DFT results

[LDA + Kubo-Greenwood on PBEsol geometries] CoSi2 (Fm-3m), randomly placed Ag atoms on Co sites, 5.8 per 100 lattice sites, or 17% of the Co sites, atoms at rest, averaged over directions: residual electrical resistivity = 14.6 uOhm cm, specific residual resistivity of the defects ρ0/c = 2.5 μΩ cm per % of sites
[r2SCAN + Kubo-Greenwood on PBEsol geometries] molybdenum (Im-3m), Hf randomly substituted for Mo, mean over directions with stationary atoms, 3.0 defects for every 100 sites of the host lattice: residual electrical resistivity = 4.3 uOhm cm, specific residual resistivity of the defects ρ0/c = 1.4 μΩ cm per % of sites
[LDA + Kubo-Greenwood on PBEsol geometries] titanium disilicide (Fddd), Zn randomly substituted for Si, concentration 4% on the silicon sublattice, 2.9 per 100 sites overall, frozen ions, orientationally averaged: residual electrical resistivity = 20.1 uOhm cm, specific residual resistivity of the defects ρ0/c = 7.0 μΩ cm per % of sites
[PBEsol + Kubo-Greenwood] CuAl2 (I4/mcm), randomly placed Si atoms on Al sites, 2.9 per 100 lattice sites, or 4% of the Al sites, atoms at rest, averaged over directions (remark: the extrapolation to zero broadening is over 20% unsure; may be somewhat high, as the method gives the perfect crystal a resistivity too): residual electrical resistivity = 4.4 uOhm cm, specific residual resistivity of the defects ρ0/c = 1.5 μΩ cm per % of sites
[r2SCAN + Kubo-Greenwood on PBEsol geometries] tantalum metal (Im-3m), Nb randomly substituted for Ta, mean over directions with stationary atoms, 12.0 defects for every 100 sites of the host lattice (remark: spin-orbit coupling, which is left out, would probably raise it): residual electrical resistivity = 1.8 uOhm cm, specific residual resistivity of the defects ρ0/c = 0.15 μΩ cm per % of sites
[LDA + Kubo-Greenwood on PBEsol geometries] iridium (Fm-3m), W randomly substituted for Ir, mean over directions with stationary atoms, 2.9 defects for every 100 sites of the host lattice (remark: spin-orbit coupling, which is left out, would probably raise it): residual electrical resistivity = 5.9 uOhm cm, specific residual resistivity of the defects ρ0/c = 2.0 μΩ cm per % of sites
[PBEsol + Kubo-Greenwood] rhodium metal (Fm-3m), Sb randomly substituted for Rh, mean over directions with stationary atoms, 2.9 defects for every 100 sites of the host lattice: residual electrical resistivity = 10.9 uOhm cm, specific residual resistivity of the defects ρ0/c = 3.8 μΩ cm per % of sites
[LDA + Kubo-Greenwood on PBEsol geometries] scandium trialuminide (Pm-3m), Cu randomly substituted for Al, concentration 4% on the aluminum sublattice, 2.9 per 100 sites overall, frozen ions, orientationally averaged: residual electrical resistivity = 9.9 uOhm cm, specific residual resistivity of the defects ρ0/c = 3.4 μΩ cm per % of sites